Calculated properties

Crystal	Symmetry	Case	Theory	Workfunction [eV]
Ta$_{10}$Nb$_3$	P-1	(010) surface, 10.8 Å slab	DFT-r2SCAN	3.9
Pt$_5$Ag	P4/mmm	(110) surface, 9.8 Å slab	DFT-r2SCAN	5.5
VNi$_8$	I4/mmm	(100) surface, 11.1 Å slab	DFT-PBEsol	4.8
Sc$_2$N	P6$_3$mc	(11-20) surface, 4.8 Å slab	r2SCAN+D3(BJ)	3.0
Pt$_4$NiCu$_4$	-	(001) surface slab, ~7 Å thick, indexed on the ordered crystal's axes, outermost Cu replaced by Au	DFT-PBEsol	5.5
Zr$_2$Ta$_3$Si$_4$	P2$_1$/c	(010) surface, 10.2 Å slab	DFT-PBEsol	3.7
ScNiC$_2$	P4/nmm	(100) surface, 6.7 Å slab	DFT-r2SCAN	3.8
TiNiCu$_2$	-	(001) surface slab, film thickness ca. 10 Å, Miller indices {001} in the underlying tetragonal lattice, Ag substitution at the outermost Cu positions	DFT-PBEsol	4.4